Calculated properties

At the r²SCAN+rVV10, with faces that a learned potential relaxed and DFT didn't level, trigonal Hf2Tl3BBi2 (space group P-3m1) shows an energy of formation of a 5 nm nanocrystal based on surface slabs optimised with an ML potential instead of DFT of -0.131 eV atom⁻¹.
At the r²SCAN+rVV10, with faces that a learned potential relaxed and DFT didn't level, SrCdZn3Se5 (space group P213) (face: (2 1 1)) shows an energy of formation of a 5 nm nanocrystal based on surface slabs optimised with an ML potential instead of DFT of -0.932 eV atom⁻¹.
According to r²SCAN, with faces that a learned potential relaxed and DFT didn't, tetragonal bismuth indate (space group I4/m) has an energy of formation of a 5 nm nanocrystal based on surface slabs optimised with an ML potential instead of DFT of -1.335 eV atom⁻¹.
At the optB86b-vdW, with faces that a learned potential relaxed and DFT didn't level, AgPdTe4 (space group P-3m1) shows an energy of formation of a 5 nm nanocrystal based on surface slabs optimised with an ML potential instead of DFT of -0.052 eV atom⁻¹.
At the r²SCAN, with faces that a learned potential relaxed and DFT didn't level, trigonal GdScTeO6 (space group P321) shows an energy of formation of a 5 nm nanocrystal based on surface slabs optimised with an ML potential instead of DFT of -2.569 eV atom⁻¹.
According to r²SCAN, with faces that a learned potential relaxed and DFT didn't, rhombohedral Mg3Be4P4H2 (space group R-3m) has an energy of formation of a 5 nm nanocrystal based on surface slabs optimised with an ML potential instead of DFT of -0.392 eV atom⁻¹.
According to r²SCAN+U, with faces that a learned potential relaxed and DFT didn't, cubic tripotassium vanadate (space group P2_13) has an energy of formation of a 5 nm nanocrystal based on surface slabs optimised with an ML potential instead of DFT of -2.241 eV atom⁻¹.
According to r²SCAN, with faces that a learned potential relaxed and DFT didn't, hexagonal Ba3Nb6Si4O26 (space group P-62m) has an energy of formation of a 5 nm nanocrystal based on surface slabs optimised with an ML potential instead of DFT of -2.944 eV atom⁻¹.